ωB97M(2)//PBE0-D3(BJ) run on gas-phase reaction InCl3 + H2S → InCl2(SH) + HCl (remark: not checked against measurements; the saddle lies below the separated products; the barrier from the reactants' complex may be much higher) finished: activation enthalpy at 298 K (one step, from separated reactants) = 2.7 kJ/mol
r²SCAN-D4//ωB97X-D3(BJ) run on bimolecular gas-phase exchange SiCl(CH₃)₃ + AlCl₃ → SiCl₂(CH₃)₂ + Al(CH₃)Cl₂ (remark: not checked against measurements) finished: activation enthalpy at 298 K (from separated reactants, singlet path) = 123.1 kJ/mol
ωB97M(2)//PBE0-D3(BJ) run on the gas-phase reaction SnH3I → SnH2 + HI (remark: not checked against measurements) finished: activation enthalpy at 298 K (one step) = 189.3 kJ/mol
PW6B95-D3(BJ)//ωB97X-D3(BJ) run on the gas-phase oxidative addition WCp2 + SiH2Cl2 → WH(SiHCl2)Cp2 (remark: the same calculation in ωB97M-V missed its lab check on activation energies; part of the path wasn't followed, so the barrier may be higher; strong spin-orbit coupling is left out) finished: activation enthalpy at 298 K (from separated reactants, triplet path) = -16.3 kJ/mol